First-principles data

Compound  Functional  Segregation energy relative to the bulk [eV]  Change in electron Schottky barrier height [eV]
antimony dopant at void site 2, surrounded by 3 Ti and 6 Si atoms, in an amorphous Ti₀.₅₀Si₀.₅₀ contact layer on silicon (wide sample 7)  HSE06+SOC  -0.619  0.0552